Computed values

[PET-OMat-S (machine-learned potential)] Zr2Ti2CN3 (space group R3m), (11-20) surface, 7.8 Å film: surface energy = 2.55 J/m2
[r²SCAN+D3(BJ)-ATM] hexagonal Cd2Th (space group P6/mmm, hexagonal), (11-20) face, 5.0 Å slab: surface energy = 1.13 J/m2
[GGA-PBEsol] tetragonal GaInAg2Te4 (space group I-42m, tetragonal), (100) face, 9.4 Å slab: surface energy = 0.49 J/m2
[SevenNet-l3i5 (machine-learned potential)] HgZn2SSe2 (space group I-4m2), (100) surface, 8.0 Å film: surface energy = 0.24 J/m2
[HSE03] tetragonal ZnMg2N2 (space group I4/mmm, tetragonal), (110) face, 6.6 Å slab (remark: doubtful: it includes the strain energy of another functional's geometry): surface energy = 0.61 J/m2
[GGA-PBEsol] hexagonal CuSrAs (space group P63/mmc, hexagonal), (11-20) face, 8.4 Å slab: surface energy = 0.98 J/m2
[r²SCAN] orthorhombic Pb5SSe2Te2 (space group Immm, orthorhombic), (010) face, 9.3 Å slab: surface energy = 0.23 J/m2
[r²SCAN+SOC] hexagonal Sn2ZnHf6 (space group P-62m, hexagonal), (10-10) face, 19.8 Å slab (remark: doubtful: it includes the strain energy of another functional's geometry): surface energy = 1.94 J/m2
[DFT-LDA] cubic InCaF6 (space group Fm-3m, cubic), (001) face, 8.6 Å slab (remark: doubtful: it includes the strain energy of another functional's geometry): surface energy = 0.41 J/m2
[SOGGA] V2Mn3Al (space group P4/mmm), (101) surface, 8.2 Å film (remark: doubtful: it includes the strain energy of another functional's geometry): surface energy = 2.90 J/m2
[WC] rhombohedral AuRh4Ti3 (space group R-3m, rhombohedral), (10-10) face, 6.3 Å slab (remark: doubtful: it includes the strain energy of another functional's geometry): surface energy = 2.34 J/m2
[GGA-PBEsol] triclinic Nb5Ta8 (space group P-1, triclinic), (100) face, 10.5 Å slab: surface energy = 2.70 J/m2
[r²SCAN+SOC] orthorhombic InZn2La (space group Pmma, orthorhombic), (001) face, 23.0 Å slab: surface energy = 0.62 J/m2
[vdW-DF-cx] orthorhombic In2AuCa (space group Cmcm, orthorhombic), (010) face, 10.8 Å slab (remark: doubtful: it includes the strain energy of another functional's geometry): surface energy = 0.88 J/m2
[optPBE-vdW] rhombohedral ordered Mg0.5Hg0.5I (space group R-3m, rhombohedral), (11-20) face, 8.2 Å slab (remark: doubtful: it includes the strain energy of another functional's geometry): surface energy = 0.15 J/m2
[rSCAN] orthorhombic ZnBeTe2 (space group Pna21, orthorhombic), (010) face, 4.1 Å slab (remark: doubtful: it includes the strain energy of another functional's geometry): surface energy = 0.27 J/m2
[PET-MAD-S 1.6 (machine-learned potential)] trigonal Pd3Mg2Sb (space group P-3m1, trigonal), (11-20) face, 4.5 Å slab: surface energy = 0.93 J/m2
[r²SCAN] Cd2Zn2Se3Te (space group R3m), (11-20) surface, 8.4 Å film: surface energy = 0.32 J/m2
[GGA-PBEsol] monoclinic MnOF2 (space group P21/c, monoclinic), (010) face, 4.9 Å slab: surface energy = 0.21 J/m2
[r²SCAN+SOC] YWN3 (space group Ama2), (100) surface, 3.7 Å film (remark: doubtful: it includes the strain energy of another functional's geometry): surface energy = 1.29 J/m2
[r²SCAN] tetragonal VYGe (space group P4/nmm, tetragonal), (100) face, 7.7 Å slab (remark: doubtful): surface energy = 1.67 J/m2
[PET-MAD-S 1.6 (machine-learned potential)] trigonal Ti3HfC2As2 (space group P3m1, trigonal), (11-20) face, 8.0 Å slab: surface energy = 2.41 J/m2
[GGA-PBEsol] orthorhombic ordered Rb0.5K0.5Au (space group Amm2, orthorhombic), (010) face, 4.7 Å slab: surface energy = 0.27 J/m2
[DFT-LDA] trigonal Mg2K2Si2O7 (space group P-31m, trigonal), (10-10) face, 8.8 Å slab (remark: doubtful: it includes the strain energy of another functional's geometry): surface energy = 1.11 J/m2
[HSE] orthorhombic AuCaSr2 (space group Pnma, orthorhombic), (010) face, 15.5 Å slab (remark: doubtful: it includes the strain energy of another functional's geometry): surface energy = 0.43 J/m2
[GGA-PBEsol] tetragonal Ti2Zr3Mg (space group P4/mmm, tetragonal), (110) face, 8.5 Å slab: surface energy = 1.63 J/m2
[r²SCAN+D3(BJ)-ATM] tetragonal NbZr2HfN4 (space group P4/mmm, tetragonal), (110) face, 9.0 Å slab: surface energy = 1.69 J/m2
[HSE] tetragonal ordered Mg0.5Zn0.5S (space group I-42d, tetragonal), (110) face, 9.8 Å slab: surface energy = 0.54 J/m2
[HSE12s] triclinic ordered Sr0.7Ca0.3 (space group P-1, triclinic), (100) face, 11.1 Å slab (remark: doubtful: it includes the strain energy of another functional's geometry): surface energy = 0.41 J/m2
[r²SCAN] rhombohedral ordered Mg0.5Hg0.5S (space group R-3m, rhombohedral), (11-20) face, 5.9 Å slab: surface energy = 0.39 J/m2
[HSE] tetragonal Al3Mn (space group P42/mnm, tetragonal), (100) face, 9.3 Å slab (remark: doubtful: it includes the strain energy of another functional's geometry): surface energy = 1.18 J/m2
[HSE] MgAgCu (space group P4/nmm), (001) surface, 10.0 Å film (remark: doubtful: it includes the strain energy of another functional's geometry): surface energy = 0.92 J/m2